First-principles data

1. interstitial H near the interface of nitrided SiO2 on 4H-SiC(11-20), 3.8 Å into the 4H-SiC from interface 2, bonded to 1 C + 1 Si at charge +1, bonded to 3 Si at charge -1: TASK (remark: one site in one model; a metastable level in HSE06; the same calculation in HSE06 missed its lab check) E(+1/0) − EV in terms of the 4H-SiC valence band edge 2.28 eV, E(0/-1) − EV in terms of the 4H-SiC valence band edge 0.68 eV